Simulation summary

r2SCAN gives the (310) surface of Mn4RuGa5 (P4/m) a surface energy of 1.35 J/m2. r²SCAN+U gives triclinic Cu2Zn3(PO4)4 (P1, triclinic) a formation energy of -1.91 eV/atom. r2SCAN predicts that the (10-10) surface of K2Mg2Si2O7 (P-31m) has a surface energy of 0.83 J/m2. phonons alone in r²SCAN, at 300 K predicts that tetragonal Zr5Se4 (I4/m, tetragonal) has a mean free path of electrons at 300 K in r2SCAN, with any correction for spin-orbit coupling of 2.7 nm and a phonon-limited resistivity at 300 K in r2SCAN, with any correction for spin-orbit coupling of 100.95 μΩ cm. r2SCAN gives lanthanum zirconate pyrochlore (211) a surface energy of 1.71 J/m2. r²SCAN, intrinsic part, bands filled at 300 K gives rhombohedral Ag3Au2Sn (R32, rhombohedral) a spin Hall conductivity in r2SCAN of 192 ħ/e S/cm. r²SCAN+U predicts that SrCu2O4 (I41/amd) has a volume of 14.1 Å³/atom. r²SCAN, Reuss's bound at 300 K predicts that MnP-type MoAs (Pnma) has a Reuss bulk modulus at 300 K by r2SCAN of 167.1 GPa. r²SCAN+rVV10 gives rock-salt radium sulfide a shear modulus of 23 GPa and a Young's modulus of 59 GPa. r2SCAN predicts that triclinic Ba2La2MgZr3O12 (001) (P1, triclinic) has a surface energy of 1.17 J/m2. r²SCAN+rVV10 gives tetragonal YPd5Al2 (I4/mmm, tetragonal) a volume of 15.5 Å³/atom. Boltzmann equation in r²SCAN predicts that cubic terbium titanate (Fd-3m, cubic) has a mean width of the phonons, as a share of their frequency, at 300 K by the Boltzmann equation in r2SCAN of 19.40 %. phonons alone in r²SCAN, at 300 K gives Sc2PdCu2 (I4/mmm) a mean free path of electrons at 300 K in r2SCAN, with any correction for spin-orbit coupling of 10.4 nm and a phonon-limited resistivity at 300 K of 14.22 μΩ cm. HSEsol predicts that orthorhombic BaYAgSe3 (Cmcm, orthorhombic) has an electronic permittivity of 6.47, a lowest optical vibration at Γ of 47 cm⁻¹ and a highest vibration at Γ, with the longitudinal shift of 218 cm⁻¹. r²SCAN+rVV10 predicts that tetragonal Y2PdSb2 (P-4m2, tetragonal) has a density of 6.70 g/cm³, an energy above competing phases of 50 meV/atom, a cohesive energy of 5.00 eV/atom and a states at Fermi level of 0.13 per eV per atom. r²SCAN+rVV10 gives orthorhombic CdGa4Sb4Se (Imm2, orthorhombic) a volume of 28.4 Å³/atom.